DFT results

ZrSn2Se6 in C2/m by r2SCAN+D3(BJ) → mean distance between the zirconium site and the 6 closest atoms 2.707 Å
ZrTaN2 in P-3m1 by PBEsol (remark: doubtful) → mean distance between the zirconium site and the 6 closest atoms 2.331 Å
ZrPtSSe3 in Pm by r2SCAN+D3(BJ) → mean distance between the zirconium site and the 6 closest atoms 2.661 Å
Mg2ZrO4 in C2/m, no. 12 by HSE06 → mean distance between the zirconium site and the 6 closest atoms 2.113 Å
ZrGeO4 (zirconium germanate) in C2/m, no. 12 by HSE06 → mean distance between the zirconium site and the 6 closest atoms 2.101 Å